Simulation summary

According to r²SCAN, Bi₈NiIn₃Nb₄O₂₈ in P1, triclinic has a heat of formation of -1.9 eV/atom.

According to r²SCAN, MnCoGa in P3m1, trigonal has a theoretical density of 8.25 g/cm^3, an energy relative to competing phases of 67 meV per atom, a cohesive energy per atom of 3.79 eV/atom and a density of states at the Fermi level of 0.48 per eV per atom.

According to r²SCAN, Au₂Al in Pnma, orthorhombic has a bulk modulus B_0 of 137 GPa.

At the r²SCAN level, PtCdSi in Pnma shows a heat of formation of -0.4 eV/atom.

At the r²SCAN level, Cs₃OCl in Pnma, orthorhombic shows a net magnetization of 0.0 Bohr magnetons per atom.

According to r²SCAN, Li₈CuTa₇O₂₄ in P1, triclinic has a theoretical density of 7.13 g/cm^3, an energy relative to competing phases of 166 meV per atom and a cohesive energy per atom of 6.05 eV/atom.

At the r²SCAN level, Mn₂Pd₇Au₃ in Fmmm, orthorhombic shows a theoretical density of 12.85 g/cm^3, an energy relative to competing phases of 9 meV per atom, a cohesive energy per atom of 4.07 eV/atom and a density of states at the Fermi level of 0.53 per eV per atom.

At the r2SCAN+rVV10 level, the (100) surface plane of ferroelectric perovskite CdTiO₃ in Pna2₁, orthorhombic shows a surface energy γ of 1.3 J m-2.